Calculated properties

| Crystal | Space group | Functional | Result | lab value |
|---|---|---|---|---|
| In3GaAs3P | Amm2 | DFT (PBEsol) | shear modulus (Hill average) 30.08 GPa; Young's modulus (Hill average) 77.43 GPa; Poisson's ratio (Hill average) 0.287; Vickers hardness (empirical estimate) 4.542 GPa; longitudinal speed of sound in a polycrystal 4.345 km/s; transverse speed of sound in a polycrystal 2.375 km/s | - |
| Cd₆S₅Se | P4̄m2 | PET-OMAD-S+D3(BJ) (machine-learned potential) | shear modulus (Hill average) 14.74 GPa; Young's modulus (Hill average) 41.05 GPa; elastic constant C11 89.09 GPa; elastic constant C12 43.18 GPa; elastic constant C13 58.21 GPa; elastic constant C33 73.54 GPa | - |
| Ge₃S₂Se | P3̄m1 | DFT (PBEsol) | shear modulus (Hill average) 51.88 GPa; Young's modulus (Hill average) 124.8 GPa; elastic constant C11 135.4 GPa; elastic constant C12 28.41 GPa; elastic constant C13 46.94 GPa; elastic constant C33 115.4 GPa | - |
| WTiRh₃Al₇ | P312 | PET-OMAD-S (machine-learned potential) | shear modulus (Hill average) 60.25 GPa; Young's modulus (Hill average) 158.6 GPa; elastic constant C11 227.3 GPa; elastic constant C12 122.3 GPa; elastic constant C13 81.62 GPa; elastic constant C33 268.5 GPa | - |
| ordered NiGe₀.₂₅Si₀.₇₅ | Pm | PET-OMat-S (machine-learned potential) | shear modulus (Hill average) 59.69 GPa; Young's modulus (Hill average) 158.8 GPa; Poisson's ratio (Hill average) 0.330; longitudinal speed of sound in a polycrystal 6.015 km/s; transverse speed of sound in a polycrystal 3.029 km/s; elastic Debye temperature 435.8 K | - |
| B20 CoGe | P213 | rev-vdW-DF2 | shear modulus (Hill average) 75.82 GPa; Young's modulus (Hill average) 196.6 GPa; elastic constant C11 244.1 GPa; elastic constant C12 119.7 GPa; elastic constant C44 86.54 GPa | - |
| TiPtSi | F4̄3m | r2SCAN meta-GGA | shear modulus (Hill average) 77.53 GPa; Young's modulus (Hill average) 203.3 GPa; elastic constant C11 250.3 GPa; elastic constant C12 144.1 GPa; elastic constant C44 99.92 GPa | - |
| ordered Ta₀.₂₅Nb₀.₇₅P | Imm2 | MACE-MPA-0 (machine-learned potential) | shear modulus (Hill average) 112.9 GPa; Young's modulus (Hill average) 283.7 GPa; Poisson's ratio (Hill average) 0.256; longitudinal speed of sound in a polycrystal 6.638 km/s; transverse speed of sound in a polycrystal 3.800 km/s; elastic Debye temperature 504.2 K | - |
| Ga₂InBAs₄ | Pm | PET-OMAD-S (machine-learned potential) | shear modulus (Hill average) 38.78 GPa; Young's modulus (Hill average) 98.02 GPa; Poisson's ratio (Hill average) 0.264; Vickers hardness (empirical estimate) 5.855 GPa; longitudinal speed of sound in a polycrystal 4.708 km/s; transverse speed of sound in a polycrystal 2.666 km/s | - |
| Sc₂GeSiO₇ | Cm | SevenNet-l3i5 (machine-learned potential) | shear modulus (Hill average) 59.59 GPa; Young's modulus (Hill average) 157.5 GPa; Poisson's ratio (Hill average) 0.322; longitudinal speed of sound in a polycrystal 7.819 km/s; transverse speed of sound in a polycrystal 4.010 km/s; elastic Debye temperature 578.8 K | - |
| wurtzite InP | - | GFN1-xTB (tight binding) | shear modulus (Hill average) 25.38 GPa; Young's modulus (Hill average) 67.67 GPa; elastic constant C11 103.0 GPa; elastic constant C12 52.46 GPa; elastic constant C13 43.18 GPa; elastic constant C33 126.6 GPa | InP (F-43m): shear modulus = 34 GPa, Young's modulus = 89 GPa |
| NbSi₃C₄ | P3m1 | PET-MAD-S 1.6 (machine-learned potential) | shear modulus (Hill average) 128.0 GPa; Young's modulus (Hill average) 318.6 GPa; elastic constant C11 427.1 GPa; elastic constant C12 105.6 GPa; elastic constant C13 84.79 GPa; elastic constant C33 462.8 GPa | - |